First-principles data

At the HSE06 level, PbNb₂O₆ (Pnma) shows a calculated smallest direct band-gap energy E_g,dir of 3.56 eV.

According to r2SCAN+U, BiZnVO5 (P21/c) has a surface oxygen vacancy formation energy of 3.98 eV.

According to r2SCAN, the (112) surface of Ni2O(PO4) (I41/amd) has a workfunction of 7.13 eV.

According to r2SCAN+rVV10, Pd₂BiSb(21-31) surface (P-6m2) has a surface formation energy of 1.01 J m-2.

According to r2SCAN, SrWN3 (C2/m) has a mass per unit volume of 6.85 g/cm^3, a formation energy with respect to competing phases of 72 meV atom⁻¹ and a crystal binding energy relative to isolated atoms of 5.62 eV per atom.

At the r2SCAN+rVV10 level, Ba₂PdAl (R3m) shows a formation energy from the elements of -0.44 eV per atom.

At the r2SCAN level, YCoAl₂(041) surface (Cmcm) (spin-unpolarized) shows a surface formation energy of 1.50 J m-2.

According to HSE06, Li16MnFe8B7O32 (C2) (remark: the magnetic order is undecided) has a largest local moment of 3.80 μ_B, a saturation magnetization of 0.11 T and an E(lowest non-FM order) − E(FM) of -59 meV per magnetic atom.

According to r2SCAN+D4, Bi₂GeO₅ (Cmc2₁) has a bulk modulus B_0 of 74 GPa.

According to r2SCAN, CaYRuH₆ (F-43m) has a net spin moment of 0.00 μB/atom.

According to r2SCAN, ThAl₃(0001) surface (P6₃/mmc) has a surface formation energy of 1.31 J m-2.

According to r2SCAN+rVV10, half-Heusler TiPdSb (spin-unpolarized) has a mass per unit volume of 7.77 g/cm^3, a crystal binding energy relative to isolated atoms of 4.59 eV per atom and a DOS(E_F) of 1.471 per eV per atom.

At the HSE06 level, Sn₂Nb₂O₇ (C2/m) shows a formation energy from the elements of -2.12 eV per atom.

According to the study of a defect (r2SCAN+rVV10, against HSE06's band edges), Ni on Sb's site in SbAsS3 (Pnma) has a defect formation energy at mid-gap under the most favorable growth conditions of 0.80 eV.

According to learned potential, on a structure that it relaxed and DFT didn't, the (210) surface of ZrMnAs (Pnma) (slab: large) has a MLIP adsorption energy of C (MLIP-relaxed structure, no DFT relaxation) of 2.07 eV, a CO adsorption energy from a machine learning potential (structure relaxed with that potential, not DFT) of -1.65 eV and a MLIP adsorption energy of C relative to that of CO (MLIP-relaxed structure, no DFT relaxation) of 3.72 eV.

According to PBEsol, 211 MAX phase Zr₂AlC(10-11) surface has a surface formation energy of 2.01 J m-2.

At the r2SCAN level, LaAsO₃(10-1) surface (P2₁/m) shows a surface formation energy of 0.51 J m-2.

At the r2SCAN level, Sc₆Zr₂O (P-3m1) shows a mass per unit volume of 4.03 g/cm^3, a formation energy with respect to competing phases of 35 meV atom⁻¹, a crystal binding energy relative to isolated atoms of 4.95 eV per atom and a DOS(E_F) of 0.83 per eV per atom.

At the r2SCAN+rVV10 level, the (010) surface of Ba3HfTa4O15 (Pc) (remark: a learned potential puts a cut that couldn't be used 0.12 J/m² lower) shows a CBM depth below vacuum (semi-local functional) of 3.20 eV and a semilocal ionization energy of 6.07 eV.

At the r2SCANh level, Ca₈Ge₇MoO₂₄ (P-1) (remark: the magnetic order is undecided) shows a net spin moment of 0.05 μB/atom.

At the PBEsol level, Cu₂SnSeS₂ (Imm2) shows a Wulff-averaged surface energy of 0.368 J m-2, a proportion of the equilibrium particle surface occupied by the dominant facet type of 48 %, an equilibrium crystal shape (ECS) flatness of 1.08, an elongation of the Wulff shape of 1.15, a particle sphericity from the Wulff construction of 0.90 and a formation energy ΔE_f for a 5 nm crystallite of -0.264 eV per atom.

At the r2SCAN level, NiAs-type ScTe (P63/mmc) shows a mass per unit volume of 5.58 g/cm^3, a crystal binding energy relative to isolated atoms of 4.49 eV per atom and a DOS(E_F) of 0.686 per eV per atom. Measurements on it find a density of 5.65 g/cm³ (hexagonal, 298 K).

According to r2SCAN, cementite-type Pd₃P(110) surface has a workfunction of 5.00 eV.

At the r2SCAN+rVV10 level, the (10-1) surface of Te17Se12 (P1) shows a surface formation energy of 0.19 J m-2.